Calculated properties

AuGa3Sr2 in P-6m2, #187 by r²SCAN => density of states within about 0.2 eV of the Fermi energy 0.636 states/eV per atom, ħω_p (directional average) 4.566 eV, basal-plane Drude plasma energy ħω_p 4.677 eV, bare c-axis plasma frequency ωp,c 4.337 eV, orientationally averaged ρλ figure of merit 14.49 10⁻¹⁶ Ω m², ρ0λ within the basal plane 14.46 10⁻¹⁶ Ω m²
SrSiO3 in P212121 by PBEsol => lowest Γ-point phonon frequency excluding acoustic modes (imaginary reported as negative) 54.62 1/cm, ε∞ (isotropic average) 2.955, n_avg (long-wavelength limit, mean over directions) 1.719 [observed: SrSiO3 (monoclinic): refractive index 1.599 (at 589 nm, smaller of two listed indices)]
Al4NP3 in Pm-3m, #221 by HSE06 => calculated band-gap energy 0.00 eV
CuSi2P3 in Imm2 by HSE06 => calculated smallest valence-to-conduction band gap at the same k-point 0.303 eV
Cd3Se4Zn in I-42m, #121 by WC => average volume per atom 26.5 Å³ per atom
MoPt2 in Immm, #71, -1.6% biaxial strain in the (100) plane by PBEsol (remark: without LO-TO splitting) => ω_max(Γ) 199 1/cm
zinc telluride (ZnTe) in P63/mmc, #194 by PBEsol => density of states within about 0.2 eV of the Fermi energy 0.287 states/eV per atom, mean magnitude of the group velocity on the Fermi surface 5.630 10⁵ m/s
Lu3MgO in Pm-3m, #221, +3% biaxial strain in the (111) plane by LDA => density of states within about 0.2 eV of the Fermi energy 0.610 states/eV per atom